r2SCAN gives ZnPdIrRuNiY (space group P4/nmm, No. 129) a density of 10.48 g/cm³, an energy above competing phases of 313 meV/atom, a cohesive energy of 4.86 eV/atom and a states at Fermi level of 0.62 per eV per atom. r2SCAN gives triclinic NbRbO3 a density of 4.30 g/cm³, an energy above competing phases of -59 meV/atom and a cohesive energy of 5.87 eV/atom. r2SCAN+rVV10 gives Ga2PdSe4 (space group Fd-3m, No. 227) a density of 6.18 g/cm³, an energy above competing phases of 232 meV/atom, a cohesive energy of 3.42 eV/atom and a states at Fermi level of 0.91 per eV per atom. r2SCAN gives Ga3Cr6CN2 (space group P63/mcm, No. 193) a density of 6.66 g/cm³, a cohesive energy of 4.23 eV/atom and a states at Fermi level of 0.536 per eV per atom.